DFT results

formula & symmetry & case & theory & remark & surface energy σ [J/m2] & lab value \\
\hline
MgPb2 & P-6m2 & (11-20) surface, 3.5 Å film & PET-OMAD-S (machine-learned potential) & - & 0.46 & - \\
In3Ga3Sb2As4 & Cm & (010) surface, 6.4 Å film & DFT (r2SCAN) & - & 0.61 & - \\
t-HfO$_{2}$ & - & (100) facet, 3.6 Å film & MACE-MPA-0 (machine-learned potential) & - & 0.90 & - \\
omega-Ti & - & (10-10) facet, 12.9 Å film & EAM (force field) & - & 1.26 & Ti (P63/mmc): mean surface energy = 1.7 J/m² \\
Ni & Fm-3m & (111) surface, 10.2 Å film & PET-OMat-S (machine-learned potential) & - & 2.04 & Ni (Fm-3m): mean surface energy = 1.81 J/m² (at the melting point) \\
BaSnS2 & P21/c & (010) surface, 5.9 Å film & PET-OMAD-S (machine-learned potential) & - & 0.21 & - \\
HfPtBi & I4mm, no. 107 & (110) facet, 9.7 Å film & DFT-PBE & - & 0.94 & - \\
ordered Ga$_{0.2}$Al$_{0.8}$P & Imm2, no. 44 & (100) facet, 5.8 Å film & DFT (LDA) & doubtful: it includes the strain energy of another functional's geometry & 1.16 & - \\
In$_{2}$GaAsSb$_{2}$ & Imm2, no. 44 & (100) facet, 8.9 Å film & PET-OMat-S (machine-learned potential) & - & 0.36 & - \\
ZrVN$_{2}$ & R-3m, no. 166 & (10-10) facet, 3.6 Å film & DFT (r2SCAN) & - & 2.05 & - \\
altaite (PbTe) & - & (001) facet, 9.7 Å film & DFT (LDA) & doubtful: it includes the strain energy of another functional's geometry & 0.33 & - \\
Pt$_{3}$S$_{2}$Se$_{4}$ & C2/m, no. 12 & (010) facet, 5.6 Å film & DFT-PBE & doubtful: it includes the strain energy of another functional's geometry & 0.89 & - \\